Computed values

trigonal Cl6IrLiTl2 in P-3m1 by r2SCAN+rVV10 -> electric field gradient Vzz at Ir 1.18 ×10²¹ V/m², EFG asymmetry parameter η at the Ir site 0.00, magnitude of CQ(Ir) 23.3 MHz, highest nuclear quadrupole resonance frequency of iridium 11.7 MHz
tetragonal Au4Mg4Pd5 in I4/m by r2SCAN -> electric field gradient Vzz at Au 9.97 ×10²¹ V/m², EFG asymmetry parameter η at the Au site 0.63
orthorhombic Fe4NiPt in Pmmm by r2SCAN -> electric field gradient Vzz at Pt -8.78 ×10²¹ V/m², EFG asymmetry parameter η at the Pt site 0.80
Rh6PtGa in C2/m by r2SCAN -> electric field gradient Vzz at Pt -4.00 ×10²¹ V/m², EFG asymmetry parameter η at the Pt site 0.15